| Compound | Symmetry | Case | Functional | Remark | Result |
|---|---|---|---|---|---|
| BaSrMn<sub>2</sub>O<sub>6</sub> | P-6m2, hexagonal | under uniaxial strain of -2.4% in the [1-100] direction | rSCAN | not the ground state | net spin moment 0.60 μ_B/atom |
| TiRuO3 | R3c | - | DFT (LDA) | - | calculated E<sub>g</sub>^dir 0.428 eV |